Computed values

At the PBE level, V6PN2 (P-31m) (+6.75% shear strain between [11-20] and [1-100]) shows a density of states within about 0.2 eV of the Fermi level of 0.745 states/eV per atom.